Calculated properties

With MACE-MPA-0 (machine-learned potential), we obtain for the (110) surface of NiAu (P4/nmm) (8.0 Å film) a surface energy per unit area of 1.31 J/m2.